First-principles data

PBEsol predicts that the (11-20) surface of PdSn (space group P63/mmc) (8.1 Å film) (remark: doubtful) has a N(E) within ~0.2 eV of E<sub>F</sub> of 0.535 states/eV per atom. PBEsol gives a (110) thin film of Zr<sub>4</sub>N (~11 Å thick, outermost Zr replaced by Ti) a N(E) within ~0.2 eV of E<sub>F</sub> of 1.029 states/eV per atom, an electron spin polarization in an energy window around E<sub>F</sub> of 15.41 % and a highest spin moment of any atom of 0.541 μB. r2SCAN predicts that the Pt<sub>4</sub>Cu<sub>3</sub>Al<sub>3</sub>(11-20) surface (space group P3m1) (6.2 Å thick film) (remark: doubtful) has a N(E) within ~0.2 eV of E<sub>F</sub> of 0.378 states/eV per atom. r2SCAN gives the (100) surface of ZrNi2Si2 (space group I4/mmm) (7.5 Å film) a N(E) within ~0.2 eV of E<sub>F</sub> of 0.802 states/eV per atom.